Computed values

According to PBEsol, AlNi5 (#59) has a density of states within about 0.4 eV of the Fermi energy of 1.322 states/eV per atom, an electron spin polarization in an energy window around EF of -24.99 %, a shear modulus (VRH average) of 92.68 GPa, a modulus of elasticity (Hill average) of 242.8 GPa, a maximum local spin moment of 0.266 Bohr magnetons and a Hill-averaged Poisson ratio of 0.310.

At the MS-PBEl level, Sc4SiSe3 (#139) shows a density of states within about 0.4 eV of the Fermi energy of 0.377 states/eV per atom.

At the r2SCAN level, a neutral Pd-on-Ag antisite defect in Ag2Pd9Fe (#123) (24 atoms/cell) shows a density of states within about 0.4 eV of the Fermi energy of 0.888 states/eV per atom, an electron spin polarization in an energy window around EF of -27.14 %, a net spin magnetic moment per cell of 12.09 Bohr magnetons and a maximum local spin moment of 3.619 Bohr magnetons.

At the r2SCAN level, a neutral Mo monovacancy (next to 4 Ta and 4 W) in Mo4W2Ta3 (#164) (36 atoms/cell) shows a density of states within about 0.4 eV of the Fermi energy of 0.538 states/eV per atom.

At the HSE06 level, Sn substituting for Al (14-fold site) in LuMn4Al8 (C2/m) (1 in 16) (remark: doubtful: the cell isn't fully relaxed) shows a density of states within about 0.4 eV of the Fermi energy of 0.276 states/eV per atom.

At the r2SCAN level, S on the P site (8-fold site) in Cu2La2P3 (#2) (substituted fraction x = 1/12) shows a density of states within about 0.4 eV of the Fermi energy of 0.277 states/eV per atom.

At the HISS level, BaSr2CaMg4Co4Ga8 (I4/mmm) shows a density of states within about 0.4 eV of the Fermi energy of 0.403 states/eV per atom.

At the rVV10 level, Ni3GeTe2 (#194) shows a density of states within about 0.4 eV of the Fermi energy of 0.630 states/eV per atom, a shear modulus (VRH average) of 20.63 GPa, a modulus of elasticity (Hill average) of 55.14 GPa, an elastic stiffness constant C11 of 128.1 GPa, an elastic stiffness constant C12 of 87.70 GPa and an elastic stiffness constant C13 of 23.36 GPa.

At the PBEsol level, a neutral P-on-C antisite defect (next to 3 Ti and 3 V) in VTi3C2P2 (#156) (32 atoms/cell) shows a density of states within about 0.4 eV of the Fermi energy of 0.413 states/eV per atom.

According to r2SCAN+D3(BJ), Pt4AlMg7 (#74) (well-separated dopants) has a density of states within about 0.4 eV of the Fermi energy of 0.307 states/eV per atom.

According to r2SCAN+SOC, Y6As5Bi (#12) has a density of states within about 0.4 eV of the Fermi energy of 0.114 states/eV per atom.

At the r2SCAN level, Na on the Ca site in CuCaBN (#129) (substituted fraction x = 1/8) shows a density of states within about 0.4 eV of the Fermi energy of 0.269 states/eV per atom.